Simulation summary

Within harmonic transition-state theory on optB88-vdW//rev-vdW-DF2, the elementary step AlH(CH3)2Cl* + TaCl4* → Al(CH3)2Cl* + TaHCl4* on Al-terminated Al3Ta(110) (remark: the same calculation in rev-vdW-DF2 missed its lab check on barriers; the barrier may be too low, as DFT didn't follow the whole path; a much lower path may exist) is found to have a log10 of the reverse rate constant in s⁻¹ at 300 °C, per site at unit coverages of 2.6.